DFT results

Formula, Symmetry, Case, Theory, Work function [eV]
Au2P3, C2/m, "(010) slab, terminated by a half layer of P over Au", r2SCAN, 5.41
Nb3VS6, P6322, "(0001) slab, terminated by a half layer of V over 3 S", r2SCAN, 3.89
Cr3RhN, Pm-3m, "(111) slab, terminated by Cr3Rh over N", r2SCAN, 4.72
Mn5Co3, Cmmm, "(100) slab, terminated by Mn3Co over Mn2Co2", r2SCAN, 4.61
CaFePN, P4/nmm, "(100) surface, ending in CaFePN over CaFePN", r2SCAN, 3.34
In2Te, P-3m1, "(01-11) slab, terminated by In2Te over In2Te", r²SCAN+rVV10, 3.79
SrMg11Ag, C2/m, "(110) slab, terminated by Mg over Mg and Mg3Ag", r2SCAN, 3.58
La4CoSnBi, Cmcm, "(010) slab, terminated by La over La and SnBi", r2SCAN, 2.74
Bi6MgNb3O18, P1, "(001) surface, ending in 2 O over 2 Bi", r2SCAN, 5.27
NiUSe3, Pnma, "(010) slab, terminated by Se over USe", r2SCAN, 5.85
Ca3Au3In, Pnma, "(100) slab, terminated by Ca over Ca and In", r2SCAN, 2.57
Sn3IrS8, R-3m, "(10-17) surface, ending in 2 S (out of 3 S) over S (out of 3 S), S, SnIr, S, 2 S (out of 3 S) and 2 Sn", r²SCAN+rVV10, 6.58
KRh2P2, I4/mmm, "(103) slab, terminated by Rh over P", r2SCAN, 3.99
Mg3HfRh4, P4/mmm, "(100) slab, terminated by MgHfRh2 over Mg2Rh2", r2SCAN, 4.32
SrGaGe, P63/mmc, "(0001) slab, terminated by Ga over Ge", r2SCAN, 4.59
NiFe(PO4)2, R3, "(01-12) surface, ending in 2 Ni over O", r2SCAN, 7.14
LaNi4Rh, Cmmm, "(110) slab, terminated by Ni over NiRh", r2SCAN, 4.93
double perovskite Sr2CuOsO6, -, "(112) slab, terminated by a half layer of O over O", r2SCAN, 4.71
GdZnIn, P63/mmc, "(10-12) slab, terminated by ZnIn over 2 Gd", r2SCAN, 3.66
Dy2Mo3Si4, P21/c, "(001) slab, terminated by Mo over Dy", r2SCAN, 3.51
BaZnSi, P63/mmc, "(10-11) surface, ending in half a plane of Ba over Zn", r2SCAN, 2.34
Ag3Sn2Ge3P6, I-43m, "(100) slab, terminated by a half layer of Ge over 2 Sn", r2SCAN, 4.76
Pr3InO, Pm-3m, "(110) slab, terminated by PrInO over 2 Pr", r2SCAN, 2.78
LaAg8Al4, I4/mmm, "(110) slab, terminated by 2 Ag over 2 Ag and 2 Al", r2SCAN, 4.06